Simulation summary

formula	case	functional	remark	result
wet-chemical oxidation of SiGe by aqueous H2O2 as modeled at the Ge-Ge bond of the Ge(GeH3)(SiH3)(OH)-GeH3 cluster	+3 explicit H2O, 1 M etchant, 1-step oxidation, alternative to the lowest route found	PBE0-D3(BJ)/SMD//B3LYP-D4	this method missed its lab check; ωB97M-V's barriers for Ge and SiGe are far above those from measured etch rates	activation free energy at 25 °C (largest rise from the reactants or any earlier minimum) 135.5 kJ/mol
Si–N hydrolysis at Si(OH)2-NH in cyclic Si(OH)2NH(SiH2NH)3 (silicon nitride cluster model, aq, H3PO4-assisted)	with 3 extra explicit water molecules and 1 M etchant, via an associative route other than the lowest route identified	ωB97M-V/SMD//B3LYP-D4	this method missed its lab check; ωB97M-V's Si-N barriers are far below those from measured etch rates	activation free energy at 25 °C (largest rise from the reactants or any earlier minimum) 57.6 kJ/mol
the aqueous cleavage of the Ge-Si bond of Ge(SiH3)(OH)2-SiH3 (a cluster model of SiGe) by HF2⁻	4 further explicit waters, etchant at 1 mol/L, an alternative to the lowest path found, associative path	LC-ωPBE-D3(BJ)/SMD//B3LYP-D4	this method missed its lab check; ωB97M-V's barriers for Ge and SiGe are far above those from measured etch rates	activation free energy at 25 °C (largest rise from the reactants or any earlier minimum) 152.8 kJ/mol
aqueous cleavage of the Si-O bond of Si(OPO(OH)2)(OSiH3)2-OSiH3 (a cluster model of SiO2) by water (helped by H3PO4)	with 3 extra explicit water molecules and 1 M etchant, via an associative route other than the lowest route identified	ωB97M-V/SMD//B3LYP-D4	this method missed its lab check	activation free energy at 25 °C (largest rise from the reactants or any earlier minimum) 46.3 kJ/mol
the aqueous cleavage of the Si-F bond of Si(OH)3-F by water (helped by HF)	3 further explicit waters, etchant at 1 mol/L, an alternative to the lowest path found, associative path	ωB97M-V/C-PCM//B3LYP-D4	this method missed its lab check	activation free energy at 25 °C (largest rise from the reactants or any earlier minimum) 90.1 kJ/mol
the aqueous cleavage of the Si-F bond of Si(SiH3)3-F (a cluster model of silicon after a halogen's etch) by water	3 further explicit waters, in pure water, associative path	ωB97M-V/SMD//B3LYP-D4	this method missed its lab check	activation free energy at 25 °C (largest rise from the reactants or any earlier minimum) 77.9 kJ/mol; log10 of the pseudo-first-order Eyring rate constant per bond in s⁻¹ at 25 °C in pure water -0.9
NH3-mediated hydrolytic cleavage of the Si–Si bond of the silicon model cluster Si(SiH3)2(OH)-SiH3 in water	associative attack at 1 molar etchant, with 3 more water molecules included explicitly	LC-ωPBE-D3(BJ)/SMD//B3LYP-D4	this method missed its lab check; rough, as its top isn't a saddle	activation free energy at 25 °C (largest rise from the reactants or any earlier minimum) 93.0 kJ/mol; log10 of the pseudo-first-order Eyring rate constant per bond in s⁻¹ at 25 °C and 1 mol/L etchant -3.5
the aqueous cleavage of the Si-O bond of Si(OH)3-OSiH3 (a cluster model of SiO2) by water (helped by H3PO4)	3 further explicit waters, etchant at 1 mol/L, an alternative to the lowest path found, associative path	DLPNO-CCSD(T)/CBS//B3LYP-D4 plus ωB97M-V/SMD solvation	this method missed its lab check	activation free energy at 25 °C (largest rise from the reactants or any earlier minimum) 95.5 kJ/mol